Calculated properties

r²SCAN gives AlInGa2O6 (P-3m1, trigonal) a bulk modulus of 210 GPa.
SevenNet-0 (machine-learned potential) predicts that Sr2Mn2ZnSn3 (I4mm, tetragonal) has an elastic constant C44 of 14.53 GPa.
Stillinger-Weber (force field) gives an isolated sheet of MoSSe (isotropic in-plane strain of +3%) an energy relative to the unstrained cell of 19.80 meV/atom and a mean in-plane stress, positive in tension of 3.279 N/m.
PBEsol predicts that GeSi5N8 (Pm, monoclinic) ([010] axis strained uniaxially by +2%) has a computed band gap of 3.42 eV.